DFT results

With DFT-HSE06, we obtain for GeSi5C2 (R3m) a theoretical electronic band gap of 0.00 eV.